We ran r2SCAN+rVV10 on a Pca2_1 HfO2 (001) slab in vacuum (6 cation layers) (polar c axis, 1×2 supercell, 1 F⁻ adsorbed on the positive surface and as many O replaced by F on the negative surface per 52 Å² cell) (remark: not checked against measurements; includes the effect of the field from its faces' net charge) and found that its excess stress per surface in the direction of the 5.01 Å cell edge (positive values tensile) is -0.26 N/m, its excess in-plane normal force per unit width per face perpendicular to the 5.01 Å cell edge (positive in tension) is 1.58 N/m and its excess shear stress per face along the 5.01 Å cell edge (absolute value) is 0.89 N/m.